DFT results

Calculations on an In atom (bonded to 6 O; 3.64 Å from the defect) at interstitial H (charge -1; as H on metal; nearest metals In at 1.8 Å, In at 2.0 Å, Ga at 2.8 Å, Zn at 3.3 Å and Zn at 3.4 Å) in amorphous In-Ga-Zn oxide (In:Ga:Zn = 4:2:3) with r2SCAN (remark: not checked against measurements; a learned potential made the glass; usually not the lowest form at this charge; includes a lasting rearrangement of the glass; without the cell's charged background, about 0.2 eV higher per unit of positive charge; with the core hole its sign may differ) yield an initial-state In 1s binding-energy shift (relative to its element's mean in the defect-free film) of 0.49 eV and an initial-state In 1s binding-energy shift (relative to the same atom without the defect) of 0.19 eV.

With optB88-vdW//rev-vdW-DF2, we obtain for NHNH/Ni(111) (remark: the same calculation in rev-vdW-DF2 missed its lab check) an adsorption energy (negative if bound) of -1.87 eV and a formation energy (against NH3(g) and H2(g)) of 1.31 eV.

Calculations on AlBr₂Cl* → AlBr₂* + Cl* on the Al-terminated Al₃Ta(110) surface with r2SCAN+rVV10//rev-vdW-DF2 (remark: this method puts whole depositions too far uphill) yield a reaction energy (each species adsorbed separately) of 0.48 eV.

With r2SCAN, we obtain for polar orthorhombic ZrO₂ whose cation sites are 6.25% Y and 3.12% Si, with 1.56% of the O sites vacant to compensate (zero stress, one Zr₂₉Y₂SiO₆₃ special quasirandom structure (SQS)) a mean static permittivity (at fixed strain) of 27.1, a static permittivity along the long axis a (at fixed strain) of 21.7, a static permittivity along b (at fixed strain) of 28.0 and a static permittivity along the polar axis c (at fixed strain) of 31.5.